Calculated properties

[r²SCAN] Ni6Ge5 [C2/m, #12]: formation energy = -0.20 eV per atom
[r²SCAN] Ba3CaCuSi6O17 [Ama2, #40]: formation energy = -3.03 eV per atom
[r²SCAN] AuIn5 [C2/m, #12]: formation energy = -0.09 eV per atom
[r²SCAN] PdAg6Au [P-6m2]: formation energy = -0.06 eV per atom